Computed values

DFT (r2SCAN) run on Cs₃H₈Pd₂Rb (P-4) finished: Hill-averaged shear modulus GH = 5.23 GPa, isotropic Young's modulus in the Voigt–Reuss–Hill (VRH) scheme = 13.83 GPa, formation energy referenced to the P42/mnm phases of Cs₂PdH₄ and Rb₂PdH₄ = 2.633 meV per atom, ν (Hill average) = 0.323, polycrystalline longitudinal sound velocity = 2.378 km/s, vt (polycrystal) = 1.216 km/s
B1WC run on Ba3HfSn2O9 (P-3m1), In substituting for Sn, 1 in 6 finished: calculated maximum bandgap in the neighbourhood of the Fermi energy = 3.912 eV, calculated highest occupied to lowest unoccupied eigenvalue gap = 0.000 eV
DFT (r2SCAN) run on scheelite-type IO₄Rb(0 0 1) surface, 12.9-Å-thick slab finished: electron affinity χ = 4.7 eV
DFT (PBEsol) run on CsCl-type AgLa(1 1 0) surface (Pm-3m), 13.3-Å-thick slab finished: average DOS within approximately ±0.2 eV of the Fermi level = 1.176 states/eV per atom